Simulation summary

r2SCAN meta-GGA gives Y3MgAlS7 (space group P63) (at 300 K) a frequency below which phonons contribute 50% of κ$_{L}$ of 45 cm-1 and a frequency below which phonons contribute 90% of κ$_{L}$ of 140 cm-1. r2SCAN meta-GGA predicts that K$_{3}$LiSi$_{4}$ (space group Pnma) (300 K) has a frequency below which phonons contribute 50% of κ$_{L}$ of 35 cm-1 and a frequency below which phonons contribute 90% of κ$_{L}$ of 96 cm-1. r2SCAN meta-GGA predicts that β-Y$_{2}$Si$_{2}$O$_{7}$ (300 K) has a frequency below which phonons contribute 50% of κ$_{L}$ of 75 cm-1 and a frequency below which phonons contribute 90% of κ$_{L}$ of 223 cm-1. r2SCAN meta-GGA predicts that Ca$_{3}$Si$_{2}$As$_{4}$ (space group C2/c) (300 K) has a frequency below which phonons contribute 50% of κ$_{L}$ of 55 cm-1 and a frequency below which phonons contribute 90% of κ$_{L}$ of 123 cm-1.